Calculated properties

Crystal  Symmetry  Case  Theory  Remark  Result
InS3  P1  -  HSE06+D3(BJ)  -  electron effective mass m* 0.39 mₑ
IrLiTl2Cl6  I4/m  -  HSE12s  -  Debye temperature (elastic) 129.7 K
GaInPAs  Pmm2  -  DFT (LDA)  -  atomic volume 23.4 Å^3/atom
Mg2NaKSi4O10F2  C2/m  -4.5% uniaxial strain along [100], other dimensions held  DFT-HSE06  -  computed band gap E_g 7.42 eV
PdHf8  I4/mmm  at 3 GPa  r²SCAN+SOC  -  atomic volume 20.4 Å^3/atom
CdAu2SiS4  I-42m  -  DFT (LDA)  -  electron effective mass m* 0.08 mₑ
NaAlO2  P63/mmc  -  DFT (LDA)  doubtful  orientationally averaged effective hole mass (harmonic average) 1.057 mₑ
IrLaGe  P-6m2  -  DFT-r2SCAN  -  product of resistivity and electron mean free path in the ab plane 12.02 10⁻¹⁶ Ω m²; ρλ figure of merit for c-axis transport 14.13 10⁻¹⁶ Ω m²
CaNi4O8  R-3m  -  PET-OMat-S (machine-learned potential)  -  minimum optical phonon frequency ω_min at the Γ point (imaginary modes negative) 121.8 cm⁻¹
Ba2La2InGa3Al4  I4mm  -  DFT-PBEsol  -  atomic volume 26.1 Å^3/atom
BaZnAl3  I4mm  -  DFT-PBEsol  -  atomic volume 22.0 Å^3/atom
HgPt2La2  Immm  -  DFT-PBEsol  -  D_calc 12.42 g/cc; average nearest-neighbor distance 2.846 Å; unit cell dimension a 4.720 Å; b 5.935 Å; unit-cell parameter c 8.288 Å; mean distance d_avg of the 4 nearest atoms from the Hg site 2.856 Å
Mo2Ru2CoIrSi6  Fmm2  +3.6% shear strain between [010] and [001]  BEEF-vdW  -  DOS within ~0.4 eV of E_F 0.451 states/eV per atom; elastic strain energy 1.518 meV per atom; shear stress 1.062 GPa
Ta5Rh2  I4/mmm  -  SevenNet-0 (machine-learned potential)  -  compression modulus 210 GPa
InCuSb  P3m1  -  SevenNet-l3i5 (machine-learned potential)  -  atomic volume 23.8 Å^3/atom
gallium vanadate (GaVO4)  I-4  at 4 GPa  DFT-r2SCAN  doubtful: it relaxed to a cell whose proportions differ from the given one's by over 8%  computed minimum vertical band gap 3.595 eV